First-principles data

formula & symmetry & functional & average volume per atom [A^3/atom] \\
\hline
FeCo₄Al₃ & P4/mmm & DFT-r2SCAN & 11.4 \\